* YGeS (space group P4/nmm, No. 129): r2SCAN meta-GGA volume 20.9 Å³/atom
* La2Ni2O5 (space group P4_2/m, No. 84): r2SCAN meta-GGA volume 13.1 Å³/atom